Calculated properties

At the HSE level, an O vacancy with added S near the interface of nitrided SiO2 on the polar faces of 4H-SiC (0.9 Å into the amorphous SiO2 from interface 1, the Si face, (0001), of 4H-SiC against nitrided SiO2) (remark: one site in one model; shallow levels aren't counted) shows a lowest-energy charge state throughout the 4H-SiC gap of 0.00 e.